Simulation summary

[r²SCAN + spin-orbit coupling] Ni6 Pd1 Pt5 [Immm]: magnetocrystalline anisotropy constant = 2.18 MJ/m³, magnetocrystalline energy = 0.36 meV per magnetic atom, magnetic anisotropy field H_K = 9.5 T, magnetic hardness parameter κ = 2.88, theoretical maximum energy product = 66 kJ/m³
[r²SCAN + spin-orbit coupling] S2 Se4 V1 W2 [P3m1]: magnetocrystalline anisotropy constant = -0.10 MJ/m³, magnetocrystalline energy = -0.11 meV per magnetic atom
[r²SCAN + spin-orbit coupling] Cu2AlCrO4 [P-3m1]: magnetocrystalline anisotropy constant = 0.024 MJ/m³, magnetocrystalline energy = 0.012 meV per magnetic atom
[r²SCAN + spin-orbit coupling] Ga1 Ni14 Sb1 [P4/mmm]: magnetocrystalline anisotropy constant = 0.050 MJ/m³, magnetocrystalline energy = 0.0046 meV per magnetic atom
[r²SCAN + spin-orbit coupling] B2 Mg2 Ni1 Rh5 [P4/mbm]: magnetocrystalline anisotropy constant = 0.74 MJ/m³, magnetocrystalline energy = 0.58 meV per magnetic atom
[r²SCAN + spin-orbit coupling] Ni2PdPt [P4/mmm]: magnetocrystalline anisotropy constant = -5.17 MJ/m³, magnetocrystalline energy = -0.84 meV per magnetic atom
[r²SCAN + spin-orbit coupling] Cl9 Mn2 Rb3 Sn1 [P3̄m1]: magnetocrystalline anisotropy constant = -0.0052 MJ/m³, magnetocrystalline energy = -0.0068 meV per magnetic atom
[r²SCAN + spin-orbit coupling] Al1 Ni6 Sn1 [P4/mmm]: magnetocrystalline anisotropy constant = -0.12 MJ/m³, magnetocrystalline energy = -0.014 meV per magnetic atom
[r²SCAN + spin-orbit coupling] Cr1 O6 Sn1 Sr2 [C2/m]: magnetocrystalline anisotropy constant = 0.016 MJ/m³, magnetocrystalline energy = 0.012 meV per magnetic atom
[r²SCAN + spin-orbit coupling] As1 Ba1 Fe2 P1 [I4mm]: magnetocrystalline anisotropy constant = 0.027 MJ/m³, magnetocrystalline energy = 0.0084 meV per magnetic atom
[r²SCAN + spin-orbit coupling] B2 Co1 Fe4 P1 [I4/mcm]: magnetocrystalline anisotropy constant = 0.41 MJ/m³, magnetocrystalline energy = 0.039 meV per magnetic atom, magnetic anisotropy field H_K = 0.71 T, magnetic hardness parameter κ = 0.50, theoretical maximum energy product = 413 kJ/m³
[r²SCAN + spin-orbit coupling] Ni6 Sn1 Te2 [I4mm]: magnetocrystalline anisotropy constant = 0.020 MJ/m³, magnetocrystalline energy = 0.0085 meV per magnetic atom
[r²SCAN + spin-orbit coupling] VMn3Ir4 [Pmmm]: magnetocrystalline anisotropy constant = 13.3 MJ/m³, magnetocrystalline energy = 3.0 meV per magnetic atom
[r²SCAN + spin-orbit coupling] Al1 Mn4 Nb3 [P4/mmm]: magnetocrystalline anisotropy constant = -0.32 MJ/m³, magnetocrystalline energy = -0.12 meV per magnetic atom
[r²SCAN + spin-orbit coupling] Cr2RuC [R3m]: magnetocrystalline anisotropy constant = 0.12 MJ/m³, magnetocrystalline energy = 0.016 meV per magnetic atom
[r²SCAN + spin-orbit coupling] Co4 Si2 Y1 [P4₂/mnm]: magnetocrystalline anisotropy constant = 1.16 MJ/m³, magnetocrystalline energy = 0.17 meV per magnetic atom, magnetic anisotropy field H_K = 4.1 T, magnetic hardness parameter κ = 1.72, theoretical maximum energy product = 98 kJ/m³